{"compound": "NbPt3", "space_group": "I4/mmm", "system": "(112) surface", "method": "r2SCAN", "work function Φ [eV]": 5.1}
{"compound": "Mg4Ga2N", "space_group": "I41/amd", "system": "(103) surface", "method": "r2SCAN", "work function Φ [eV]": 3.5}
{"compound": "perovskite LaNiO3", "space_group": "R-3c, rhombohedral", "system": "(10-14) surface", "method": "r2SCAN", "work function Φ [eV]": 5.6}
{"compound": "La3AlN", "space_group": "P63/mmc, hexagonal", "system": "(21-30) surface", "method": "r2SCAN", "work function Φ [eV]": 2.7}
{"compound": "Ti9SnS16", "space_group": "P-3m1", "system": "(0001) surface", "method": "r2SCAN", "work function Φ [eV]": 4.4}
{"compound": "Sm5Pt2Sb", "space_group": "I4/mcm, tetragonal", "system": "(001) surface", "method": "r2SCAN", "work function Φ [eV]": 3.6}
{"compound": "Ni5Cu2Zn6", "space_group": "I-43m, cubic", "system": "(310) surface, spin-paired calculation", "method": "r2SCAN", "work function Φ [eV]": 4.5}
{"compound": "TiCo6Ge6", "space_group": "P6/mmm", "system": "(11-22) surface", "method": "r2SCAN", "work function Φ [eV]": 4.7}
{"compound": "beta-elemental tantalum", "space_group": "P42/mnm, tetragonal", "system": "(301) surface", "method": "r2SCAN", "work function Φ [eV]": 3.9, "lab value": "Ta (bcc (A2), Im-3m): work function 4.3 eV (photoemission)"}
{"compound": "Ti6O2N", "space_group": "P-31m, trigonal", "system": "(2-1-11) surface", "method": "r2SCAN", "work function Φ [eV]": 3.7}
{"compound": "Ni2Pt7", "space_group": "Immm, orthorhombic", "system": "(110) surface", "method": "r2SCAN", "work function Φ [eV]": 5.5}
{"compound": "ReCoB", "space_group": "Pnma", "system": "(210) surface, no spin", "method": "r2SCAN", "work function Φ [eV]": 5.2}
{"compound": "NbOsBe2", "space_group": "Fm-3m, cubic", "system": "(111) surface", "method": "r2SCAN", "work function Φ [eV]": 3.8}
{"compound": "Hf2TaC3", "space_group": "Immm, orthorhombic", "system": "(130) surface", "method": "r2SCAN", "work function Φ [eV]": 3.5}
{"compound": "MgPt3Al4", "space_group": "R-3m", "system": "(10-14) surface", "method": "r2SCAN", "work function Φ [eV]": 4.0}
{"compound": "AcAl2", "space_group": "Fd-3m, cubic", "system": "(211) surface", "method": "r2SCAN", "work function Φ [eV]": 3.2}
{"compound": "merenskyite (palladium ditelluride)", "system": "(0001) surface", "method": "r²SCAN+rVV10", "work function Φ [eV]": 4.9}
{"compound": "Tb2Ni2Zn", "space_group": "Immm", "system": "(013) surface, no spin", "method": "r2SCAN", "work function Φ [eV]": 3.2}
{"compound": "K2Co3Ga13", "space_group": "Pmma, orthorhombic", "system": "(001) surface, spin-paired calculation", "method": "PBEsol", "work function Φ [eV]": 1.9}
{"compound": "RhPbBi", "space_group": "Fmmm, orthorhombic", "system": "(010) surface", "method": "r2SCAN", "work function Φ [eV]": 3.9}
{"compound": "WCo2Rh", "space_group": "Cmcm, orthorhombic", "system": "(221) surface", "method": "r2SCAN", "work function Φ [eV]": 4.8}
{"compound": "Na2TbAu2Te4", "space_group": "C2/m, monoclinic", "system": "(112) surface", "method": "r2SCAN", "work function Φ [eV]": 4.6}
{"compound": "Li2Ti5B12", "space_group": "R-3m, rhombohedral", "system": "(0001) surface", "method": "r²SCAN+rVV10", "work function Φ [eV]": 2.9}
{"compound": "RaAcS2", "space_group": "I41/amd, tetragonal", "system": "(101) surface", "method": "r2SCAN", "work function Φ [eV]": 1.8}
{"compound": "Ni2Pd4Cu3In3", "space_group": "P-1, triclinic", "system": "(20-1) surface, spin-paired calculation", "method": "r2SCAN", "work function Φ [eV]": 4.6}
{"compound": "Ni5Al6", "space_group": "Immm, orthorhombic", "system": "(112) surface, spin-paired calculation", "method": "r2SCAN", "work function Φ [eV]": 4.5}
{"compound": "Co4Si", "space_group": "P-1, triclinic", "system": "(100) surface", "method": "r2SCAN", "work function Φ [eV]": 4.8}
{"compound": "SrCoGe2", "space_group": "Cmcm, orthorhombic", "system": "(150) surface", "method": "r2SCAN", "work function Φ [eV]": 3.4}
{"compound": "Ni4Pt2In2N", "space_group": "P4/mmm, tetragonal", "system": "(111) surface, spin-paired calculation", "method": "r2SCAN", "work function Φ [eV]": 4.7}
{"compound": "Ca2Cu2Ga", "space_group": "Immm, orthorhombic", "system": "(310) surface", "method": "r2SCAN", "work function Φ [eV]": 3.3}
{"compound": "BaCaNi3Ge2", "space_group": "Pmma, orthorhombic", "system": "(100) surface, spin-paired calculation", "method": "r2SCAN", "work function Φ [eV]": 3.5}
{"compound": "Hf2BN", "space_group": "P63/mmc, hexagonal", "system": "(10-13) surface", "method": "r2SCAN", "work function Φ [eV]": 3.8}